Calculated properties

## Bi2GeTe4 (space group R-3m)
G0W0@HSE06 with spin-orbit coupling results
E_inv (G0W0, negative for inverted bands): 0.18 eV
energy margin of the class assignment at the G0W0 level: 0.18 eV

## rhombohedral bismuth selenide (space group R-3m, No. 166)
G0W0@HSE06 with spin-orbit coupling results
E_inv (G0W0, negative for inverted bands): 0.31 eV
energy margin of the class assignment at the G0W0 level: 0.31 eV

## HgInPSe (space group R3m, No. 160)
G0W0@HSE06 with spin-orbit coupling results
E_inv (G0W0, negative for inverted bands): 0.74 eV

## Al2SnTe (space group I-42d, No. 122)
G0W0@HSE06 with spin-orbit coupling results
E_inv (G0W0, negative for inverted bands): 1.79 eV
energy margin of the class assignment at the G0W0 level: 1.79 eV

## ordered Sn0.5Ge0.5 (space group F-43m, No. 216)
G0W0@HSE06 with spin-orbit coupling results
E_inv (G0W0, negative for inverted bands): -0.22 eV
energy margin of the class assignment at the G0W0 level: 0.22 eV